First-principles data

crystal, system, theory, remark, log10 of an upper bound on the high-pressure rate constant in s⁻¹ at 200 °C, log10 of an upper bound on the high-pressure rate constant in s⁻¹ at 300 °C, log10 of an upper bound on the high-pressure rate constant in s⁻¹ at 400 °C
the gas-phase reaction GaF3(thf) → GaF3 + THF, thf: tetrahydrofuran, a collision-limit estimate on r²SCAN-D4//PBE0-D3(BJ), not checked against measurements, 2.4, 5.1, 6.9
gas-phase reaction WCl5(NEtMe) → WCl5 + NEtMe, -, a collision-limit estimate on r²SCAN-D4//PBE0-D3(BJ), not checked against measurements; spin-orbit coupling is treated only roughly, -3.1, 0.8, 3.6
the gas-phase reaction Ca(MeCp)2 → Ca(MeCp) + MeCp, -, a collision-limit estimate on ωB97M-V//PBE0-D3(BJ), not checked against measurements, -22.8, -15.3, -10.0
gas-phase reaction P(NHtBu)3 → P(NHtBu)2 + NHtBu, -, a collision-limit estimate on ωB97M-V//PBE0-D3(BJ), not checked against measurements, -13.5, -7.3, -3.0
the gas-phase reaction Ru(CO)4(PF3) → Ru(CO)4 + PF3, -, a collision-limit estimate on ωB97M-V//PBE0-D3(BJ), not checked against measurements, 2.7, 5.5, 7.5
the gas-phase reaction BBr3(py) → BBr3 + pyridine, py: pyridine, a collision-limit estimate on r²SCAN-D4//PBE0-D3(BJ), not checked against measurements, 5.9, 8.1, 9.7
the gas-phase reaction InH3(OH2) → InH3 + H2O, -, a collision-limit estimate on PBE0-D3(BJ), not checked against measurements, 10.8, 11.5, 12.0
gas-phase reaction Rh(EtCp)(C2H4)2 → Rh(C2H4)2 + EtCp, -, a collision-limit estimate on ωB97M(2)//PBE0-D3(BJ), not checked against measurements; far from the other functionals, -21.7, -14.3, -9.1
gas-phase reaction ScCp2Me → ScCp2 + Me, -, a collision-limit estimate on r²SCAN-D4//PBE0-D3(BJ), not checked against measurements, -8.2, -3.6, -0.4
gas-phase reaction Y(OMe)3 → Y(OMe)2 + OMe, -, a collision-limit estimate on CCSD(T)//PBE0-D3(BJ), not checked against measurements, -33.6, -24.7, -18.4
gas-phase reaction Bi(iPr)3 → Bi(iPr)2 + iPr, -, a collision-limit estimate on ωB97M-V//PBE0-D3(BJ), not checked against measurements, 0.0, 3.6, 6.0
gas-phase reaction In(NH2)2(NMe2) → In(NH2)2 + NMe2, -, a collision-limit estimate on ωB97M(2)//PBE0-D3(BJ), not checked against measurements, -7.9, -3.1, 0.2